Crystal & Symmetry & System & Theory & Remark & Result \\
\hline
Zr$_{2}$VTe$_{6}$ & C2/m & - & r2SCAN+D3(BJ) & - & formation energy -0.83 eV/atom \\
LaNiSnSi & Cmcm & (001) slab, 6.5-Å-thick slab & DFT (r2SCAN) & - & mean distance to the nearest neighbour 2.583 Å; distance between the film's outermost nuclei 4.935 Å; shortest distance between two atoms 2.233 Å \\
Ta$_{2}$NbIn$_{2}$S$_{6}$ & C2 & neutral S interstitial (S$_{i}$), 33-atom supercell & DFT (PBEsol) & - & density of states within about 0.4 eV of the Fermi level 0.279 states/eV per atom \\
Pd$_{2}$AgSn$_{4}$ & R$\bar{3}$m & As on the Sn site (As$_{Sn}$) (10-fold site), 1/16 substitution & vdW-DF-cx & doubtful: it includes the strain energy of another functional's geometry & substitution energy 0.41 eV \\